DFT results

Crystal	Symmetry	System	Functional	Remark	Result
sapphire (aluminum(III) oxide)	-	phosphorus-on-oxygen substitution, net spin 0 μB at charge +3 and 1 μB at charge +2, in a metastable form at charge +3	DD-r2SCAN	it has rearranged away from the named sites; one charge is never the lowest (negative U); such barriers missed their lab check, and real ones can be far lower	activation barrier for capture of an electron at charge +3, Marcus model 0.92 eV; classical h⁺ capture barrier (CCD curve crossing, q_initial = +2) 0.61 eV; Marcus barrier for hole capture in charge state +2 0.21 eV
4H-carborundum	-	rhodium interstitial defect, net spin 2 μB at charge +1 and 1 μB at charge 0, in a metastable form at charge 0	HISS	the spin is unsure; the carrier changes its orbital on the way; one vibration describes it poorly; such barriers missed their lab check, and real ones can be far lower	activation barrier for capture of an electron at charge +1, Marcus model 0.09 eV
elemental silicon (Si)	-	indium-vacancy complex (In(Si)–V(Si)), net spin 0 μB at charge +1 and 1 μB at charge 0	DD-r2SCAN	it has rearranged away from the named sites; such barriers missed their lab check, and real ones can be far lower	Marcus barrier for hole capture in charge state 0 0.72 eV
gallium mononitride (GaN)	-	rhenium-on-gallium substitution, net spin 2 μB at charge +2 and 1 μB at charge +1	r2SCAN meta-GGA	such barriers missed their lab check, and real ones can be far lower	activation barrier for capture of an electron at charge +2, Marcus model 0.02 eV; classical h⁺ capture barrier (CCD curve crossing, q_initial = +1) 0.58 eV; Marcus barrier for hole capture in charge state +1 0.60 eV
monoclinic hafnium(IV) oxide	-	cadmium-on-hafnium substitution, net spin 1 μB at charge +1 and 0 μB at charge 0	HISS	the same atoms are lower as another defect; the carrier changes its orbital on the way; the host also self-traps holes; such barriers missed their lab check, and real ones can be far lower	Marcus barrier for hole capture in charge state 0 0.01 eV
beta-Si3N4	P63/m	Au on Si's site, net spin 1 μB at charge -2 and 0 μB at charge -3	DD-r2SCAN	such barriers missed their lab check, and real ones can be far lower	activation barrier for capture of an electron at charge -2, Marcus model 1.03 eV; Marcus barrier for hole capture in charge state -3 2.42 eV
Si2N2O	Cmc21	Zn on Si's site, net spin 2 μB at charge 0 and 1 μB at charge -1, in a metastable form at charge -1	DD-r2SCAN	such barriers missed their lab check, and real ones can be far lower	Marcus barrier for hole capture in charge state -1 0.30 eV
indium gallium zinc oxide (InGaZnO₄)	No. 10	oxygen self-interstitial, with its cations ordered, net spin 0 μB at charge +2 and 1 μB at charge +1	DD-r2SCAN	one vibration describes it poorly; the carrier changes its orbital on the way; from an extrapolated curve; such barriers missed their lab check, and real ones can be far lower	activation barrier for capture of an electron at charge +2, Marcus model 0.01 eV; Marcus barrier for hole capture in charge state +1 0.51 eV